When CuGePS (space group #160) is calculated with DFT-PBEsol, the formation enthalpy is -0.26 eV/atom.
When Mg2ScZn (space group I4/mmm) is calculated with DFT-r2SCAN, the formation enthalpy is -0.20 eV/atom.
When MgZr3Ir2NiAlGa (space group #6) is calculated with DFT-HSE06 (remark: doubtful: it includes the strain energy of another functional's geometry), the formation enthalpy is -0.81 eV/atom.
When FeNiZn2 (space group #123) is calculated with DFT-PBEsol, the formation enthalpy is -0.12 eV/atom.
When MnFe4Co6Ge (space group #44) is calculated with DFT-r2SCAN, the formation enthalpy is -0.24 eV/atom.
When Hf3TaS2Te5Se (space group #6) is calculated with DFT (LDA) (remark: doubtful: it includes the strain energy of another functional's geometry), the formation enthalpy is -0.93 eV/atom.
When VCo2NiSi5 (space group #44) is calculated with SevenNet-0 (machine-learned potential), the formation enthalpy is -0.46 eV/atom.
We ran DFT-r2SCAN on Fr3KBr4 (space group #65) and found that its formation enthalpy is -2.03 eV/atom.
We ran MACE-MPA-0 (machine-learned potential) on ordered Hf3.5Zr0.5CN (space group #5) and found that its formation enthalpy is -0.96 eV/atom.
We ran PET-OMat-S (machine-learned potential) on ScS (space group #194) and found that its formation enthalpy is -1.83 eV/atom. Experimentally, ScS (NaCl type, Fm-3m) has a formation enthalpy of -2.14 eV/atom (298 K).
We ran MS-PBEl on IrPt3 (space group #129) (remark: doubtful: it includes the strain energy of another functional's geometry) and found that its formation enthalpy is 0.01 eV/atom.
When La4GaSb (space group C2/c) is calculated with rev-vdW-DF2 (remark: doubtful: it includes the strain energy of another functional's geometry), the formation enthalpy is -0.62 eV/atom.